| Formula | Symmetry | Case | Method | Remark | Formation energy [eV] |
|---|---|---|---|---|---|
| lanthanum yttrium scandium selenide (La3Y3ScSe8) | No. 166 | neutral Y_La, 30-atom cell, from the pure elements | AM05 | doubtful: it includes the strain energy of another functional's geometry | 0.44 |
| NbTi3O8 | Pmm2 | neutral Ti interstitial, 24-atom cell, from the pure elements | HSE06 hybrid DFT | doubtful: it includes the strain energy of another functional's geometry | 1.83 |
| Zr2CrIr2CuAl2 | P-4m2 | neutral Cr-on-Cu antisite, 32-atom cell, from the pure elements | PET-OMat-S (machine-learned potential) | - | 0.57 |
| Sc-Hf-Al compound Sc3HfAl8 | No. 156 | neutral C_i, 36-atom cell, from the pure elements | r2SCAN+SOC | - | 1.49 |
| indium gallium aluminum phosphide (In3GaAl3P7) | No. 8 | neutral V_P (site 7 of 7), 42-atom cell, from the pure elements | DFT (PBEsol) | doubtful: it relaxed to a cell whose proportions differ from the given one's by over 8% | 2.07 |
| Cu6BiO8 | Fm-3m | neutral O vacancy, 30-atom cell, from the pure elements | SevenNet-0 (machine-learned potential) | - | 1.95 |
| Ca-Pd-In compound Ca2PdIn | No. 123 | neutral Ca_Pd, 32-atom cell, from the pure elements | r2SCAN+SOC | - | 2.14 |
| FeGaAl | I4mm | neutral Fe vacancy, 27-atom cell, from the pure elements | DFT (PBEsol) | - | 1.34 |